LDA predicts that Au substituting for Pt (site 3 of 5) in VPt12Pd3 in P4/mmm (8.33% Au) has a density of states within about 0.4 eV of the Fermi level of 1.333 states/eV per atom.
rVV10 predicts that U₂SbN₂ in I4/mmm, no. 139 has a density of states within about 0.4 eV of the Fermi level of 1.332 states/eV per atom, a spin polarisation near the Fermi level of 87.02 % and a largest spin moment on one atom of 1.185 μB.
HSE06 gives the (110) Ru₃ZnSi₂ surface in P4/mmm, no. 123 (d_slab = 8.2 Å) a work function of 4.77 eV.
r²SCAN predicts that Sn substituting for Si in Y5Si3 in P63/mcm (1 in 12) has a lattice constant a of 8.497 Å, a lattice constant c of 6.417 Å, a mean distance from the doped site to its 11 nearest neighbours of 3.273 Å and a change in volume per atom of 1.300 %.
optB88-vdW gives the (100) Ba₃Sr₂Ca surface in Cmmm, no. 65 (d_slab = 16.6 Å) (remark: doubtful) a density of states within about 0.2 eV of the Fermi level of 1.361 states/eV per atom.
optB88-vdW gives the (112̄0) Ti₄CuAl₃ surface in R3m, no. 160 (d_slab = 7.1 Å) (remark: doubtful: it includes the strain energy of another functional's geometry) a surface energy of 1.72 J/m².
r²SCAN gives sodium on the niobium site (Na_Nb) in NbPt₂ in Immm, no. 71 (on 1 of 9 sublattice sites) a density of states within about 0.4 eV of the Fermi level of 0.559 states/eV per atom.
HSE06 predicts that NaCuAgPS₄ in I4̄, no. 82 has a calculated band gap of 2.96 eV.
HSE06 gives the (112̄0) ZnHfN₂ surface in R3̄m, no. 166 (d_slab = 6.6 Å) a surface energy of 1.17 J/m².
PBEsol predicts that zirconium on the hafnium site (Zr_Hf) in HfPd₂Ag in P4/mmm, no. 123 (on 1 of 8 sublattice sites) has a substitution energy of 0.13 eV.
r²SCAN predicts that a neutral rhodium monovacancy (V_Rh) (5-fold site) in Ca₂Rh₃AlSi₄ in P4̄m2, no. 115 (simulation box of 30 atoms) has a density of states within about 0.4 eV of the Fermi level of 0.438 states/eV per atom.
r²SCAN predicts that MgCu2SiSe4 in I-42m has a lattice constant a of 5.679 Å and a lattice constant c of 10.87 Å.
PBEsol predicts that the (101) surface of Ta5Mn4Fe in P4/mmm (8.9 Å film) (remark: doubtful) has a surface energy of 3.49 J/m².
HSE12s predicts that the (010) FeGaGe surface in Fddd, no. 70 (d_slab = 6.4 Å) has a work function of 3.91 eV.
r2SCAN+rVV10 predicts that the (112̄0) BeCdSSe surface in P3m1, no. 156 (d_slab = 17.1 Å) has an electron affinity of 3.47 eV.
LDA predicts that a neutral Ni vacancy (next to 12 Ni) in Ni7Sn in Fm-3m (32-atom cell, Sn-rich) (remark: doubtful: it includes the strain energy of another functional's geometry) has a formation energy of 2.09 eV.
HSE06 gives the (010) Co₅NiGa₆ surface in Cmmm, no. 65 (d_slab = 18.1 Å) a calculated band gap of 0.00 eV.
r²SCAN gives the (010) Ca₂MnO₄ surface in Pbam, no. 55 (d_slab = 4.6 Å) an ionization potential of 4.27 eV.
HISS gives NaCdAs in Pnma a calculated smallest direct gap of 0.561 eV.
LDA predicts that a neutral Mo-on-Se antisite (site 9 of 10) in Ta3MoVSe10 in R3m (45-atom cell, from the pure elements) (remark: doubtful: it includes the strain energy of another functional's geometry) has a formation energy of 4.06 eV.
PET-OMat-S+D3(BJ) (machine-learned potential) predicts that a two-dimensional (2D) nanosheet of YHBrI in R3m, no. 160 (1L nanosheet) has a cleavage energy of 0.27 J/m².
SevenNet-0 (machine-learned potential) predicts that neutral interstitial silicon (Siᵢ) in CaLaAgSi₃ in Fmmm, no. 69 (24-atom simulation cell, with respect to the elemental phases) has a formation energy of 1.35 eV.
PBEsol gives the (010) Ba₂Ag₂Sn surface in C2/c, no. 15 (d_slab = 12.6 Å) a surface energy of 0.71 J/m².
PBEsol+SOC predicts that the (110) CrMnAl₂ surface in P4mm, no. 99 (d_slab = 4.1 Å) has a density of states within about 0.2 eV of the Fermi level of 1.085 states/eV per atom, a largest spin moment on one atom of 0.263 μB and a largest orbital moment on one atom, in size of 0.004 μB.